{"compound": "HfV3O9", "space_group": "P21/c, monoclinic", "method": "r²SCAN+U", "shear modulus [GPa]": 45, "Young's modulus [GPa]": 108}